amorphous In-Ga-Zn-O (In:Ga:Zn = 1:2:1), O atom (bonded to 2 Ga and 1 Zn; 3.57 Å from the defect) at interstitial H (charge -1; as a hydroxyl; nearest metals Ga at 2.3 Å, In at 2.5 Å, Ga at 2.6 Å, In at 2.8 Å and Ga at 2.9 Å); r2SCAN (remark: not checked against measurements; a learned potential made the glass; it may ionize in a larger cell; metals trap two of the electrons, and in HSE06 such forms are almost never as stable as charge +1; includes a lasting rearrangement of the glass; without the cell's charged background, about 0.2 eV higher per unit of positive charge; with the core hole its sign may differ); initial-state chemical shift of the O 1s binding energy from its mean in the defect-free film: -0.63 eV; initial-state contribution to the O 1s binding energy shift, referenced to the same atom with no defect present: 0.01 eV
low-density amorphous InGaZnO4 (5.53 g/cm³), O atom (bonded to 2 In and 1 Zn; 2.59 Å from the defect) at an O vacancy holding two H (charge 0; as two H on metals; the missing O was bonded to 4 In; nearest metals In at 2.1 Å, In at 2.3 Å, In at 2.3 Å, In at 2.5 Å and Zn at 3.5 Å); r2SCAN (remark: not checked against measurements; a learned potential made the glass; the structure isn't a minimum in HSE06; with the core hole its sign may differ); initial-state chemical shift of the O 1s binding energy from its mean in the defect-free film: -0.49 eV; initial-state contribution to the O 1s binding energy shift, referenced to the same atom with no defect present: 0.28 eV
amorphous In-Ga-Zn-O (In:Ga:Zn = 1:1:4), O atom (bonded to 1 Ga and 2 Zn; 3.68 Å from the defect) at an O vacancy holding one H (charge -1; as H on metal; the missing O was bonded to 4 Zn; nearest metals Zn at 1.1 Å, Zn at 1.6 Å, Zn at 2.2 Å, Zn at 3.2 Å and Zn at 3.3 Å); r2SCAN (remark: not checked against measurements; a learned potential made the glass; metals trap two of the electrons, and in HSE06 such forms are almost never as stable as charge +1; includes a lasting rearrangement of the glass; without the cell's charged background, about 0.2 eV higher per unit of positive charge; with the core hole its sign may differ); initial-state chemical shift of the O 1s binding energy from its mean in the defect-free film: 0.39 eV; initial-state contribution to the O 1s binding energy shift, referenced to the same atom with no defect present: 0.12 eV
amorphous In-Ga-Zn-O (In:Ga:Zn = 5:1:3), O atom (bonded to 3 In and 1 Zn; 2.72 Å from the defect) at an O vacancy (charge 0; the missing O was bonded to 2 In, 1 Ga and 1 Zn; nearest metals In at 1.6 Å, In at 2.0 Å, Zn at 2.5 Å, Ga at 2.8 Å and Zn at 3.6 Å); r2SCAN (remark: not checked against measurements; a learned potential made the glass; with the core hole its sign may differ); initial-state chemical shift of the O 1s binding energy from its mean in the defect-free film: 0.00 eV; initial-state contribution to the O 1s binding energy shift, referenced to the same atom with no defect present: 0.02 eV
amorphous In-Ga-Zn oxide (In:Ga:Zn = 5:1:6), O atom (bonded to 1 In and 3 Zn; 3.60 Å from the defect) at interstitial H (charge -1; as a hydroxyl; nearest metals Zn at 2.4 Å, Zn at 2.5 Å, Zn at 2.5 Å, Ga at 2.7 Å and In at 2.8 Å); r2SCAN (remark: not checked against measurements; a learned potential made the glass; it may ionize in a larger cell; metals trap two of the electrons, and in HSE06 such forms are almost never as stable as charge +1; includes a lasting rearrangement of the glass; without the cell's charged background, about 0.2 eV higher per unit of positive charge; with the core hole its sign may differ); initial-state chemical shift of the O 1s binding energy from its mean in the defect-free film: -0.23 eV; initial-state contribution to the O 1s binding energy shift, referenced to the same atom with no defect present: -0.20 eV
amorphous In-Ga-Zn-O (In:Ga:Zn = 3:1:2), O atom (bonded to 3 In and 1 Zn; 3.06 Å from the defect) at an O vacancy holding one H (charge -1; as H on metal; the missing O was bonded to 2 In and 1 Ga; nearest metals In at 2.0 Å, In at 2.3 Å, Ga at 2.4 Å, Ga at 3.0 Å and Zn at 3.5 Å); r2SCAN (remark: not checked against measurements; a learned potential made the glass; metals trap two of the electrons, and in HSE06 such forms are almost never as stable as charge +1; without the cell's charged background, about 0.2 eV higher per unit of positive charge; with the core hole its sign may differ); initial-state chemical shift of the O 1s binding energy from its mean in the defect-free film: 0.39 eV; initial-state contribution to the O 1s binding energy shift, referenced to the same atom with no defect present: 0.10 eV
amorphous gallium-zinc oxide (1:2 Ga:Zn), O atom (bonded to 1 Ga and 3 Zn; 3.25 Å from the defect) at an O vacancy (charge 0; the missing O was bonded to 2 Ga and 1 Zn; nearest metals Ga at 1.6 Å, Ga at 1.6 Å, Zn at 2.9 Å, Zn at 3.4 Å and Zn at 3.4 Å); r2SCAN (remark: not checked against measurements; a learned potential made the glass; includes a lasting rearrangement of the glass; with the core hole its sign may differ); initial-state chemical shift of the O 1s binding energy from its mean in the defect-free film: 0.08 eV; initial-state contribution to the O 1s binding energy shift, referenced to the same atom with no defect present: -0.47 eV
amorphous indium-gallium oxide (1:1 In:Ga), O atom (bonded to 1 In and 2 Ga; 3.32 Å from the defect) (the higher in shift of 2 such) at an O vacancy (charge +2; the missing O was bonded to 2 In and 1 Ga; nearest metals In at 2.1 Å, In at 2.7 Å, Ga at 3.0 Å, Ga at 3.1 Å and Ga at 3.2 Å); r2SCAN (remark: not checked against measurements; a learned potential made the glass; includes a lasting rearrangement of the glass; without the cell's charged background, about 0.2 eV higher per unit of positive charge; with the core hole its sign may differ); initial-state chemical shift of the O 1s binding energy from its mean in the defect-free film: 0.32 eV; initial-state contribution to the O 1s binding energy shift, referenced to the same atom with no defect present: 0.26 eV
amorphous In-Ga-Zn-O (In:Ga:Zn = 2:1:1), O atom (bonded to 4 In; 3.95 Å from the defect) at an O vacancy (charge +2; the missing O was bonded to 1 In, 1 Ga and 2 Zn; nearest metals Zn at 1.9 Å, Ga at 2.0 Å, In at 2.0 Å, Zn at 2.7 Å and Zn at 3.7 Å); r2SCAN (remark: not checked against measurements; a learned potential made the glass; includes a lasting rearrangement of the glass; without the cell's charged background, about 0.2 eV higher per unit of positive charge; with the core hole its sign may differ); initial-state chemical shift of the O 1s binding energy from its mean in the defect-free film: -0.04 eV; initial-state contribution to the O 1s binding energy shift, referenced to the same atom with no defect present: 0.20 eV
amorphous In-Ga-Zn-O (In:Ga:Zn = 4:1:1), O atom (bonded to 3 In; 3.35 Å from the defect) at an O vacancy (charge 0; the missing O was bonded to 3 In and 1 Zn; nearest metals In at 1.7 Å, In at 2.1 Å, Zn at 2.3 Å, In at 2.4 Å and Zn at 3.3 Å); r2SCAN (remark: not checked against measurements; a learned potential made the glass; it may ionize in a larger cell; with the core hole its sign may differ); initial-state chemical shift of the O 1s binding energy from its mean in the defect-free film: -0.49 eV; initial-state contribution to the O 1s binding energy shift, referenced to the same atom with no defect present: -0.13 eV
amorphous indium-zinc oxide (1:2 In:Zn), O atom (bonded to 1 In and 3 Zn; 3.81 Å from the defect) at interstitial H (charge +1; as a hydroxyl; nearest metals Zn at 2.5 Å, Zn at 2.6 Å, In at 2.6 Å, In at 2.6 Å and Zn at 2.8 Å); r2SCAN (remark: not checked against measurements; a learned potential made the glass; without the cell's charged background, about 0.2 eV higher per unit of positive charge; with the core hole its sign may differ); initial-state chemical shift of the O 1s binding energy from its mean in the defect-free film: 0.07 eV; initial-state contribution to the O 1s binding energy shift, referenced to the same atom with no defect present: 0.11 eV
amorphous indium-gallium oxide (1:2 In:Ga), O atom (neighbours Ga at 1.96 Å (which has 5 O), In at 2.11 Å (6 O), In at 2.11 Å (6 O); 3.52 Å from the defect) at an O vacancy holding one H (charge -1; as H on metal; the missing O was bonded to 2 In and 1 Ga; nearest metals Ga at 1.5 Å, In at 2.0 Å, In at 2.4 Å, Ga at 3.0 Å and Ga at 3.4 Å); r2SCAN (remark: not checked against measurements; a learned potential made the glass; metals trap two of the electrons, and in HSE06 such forms are almost never as stable as charge +1; without the cell's charged background, about 0.2 eV higher per unit of positive charge; with the core hole its sign may differ); initial-state chemical shift of the O 1s binding energy from its mean in the defect-free film: -0.94 eV; initial-state contribution to the O 1s binding energy shift, referenced to the same atom with no defect present: -0.56 eV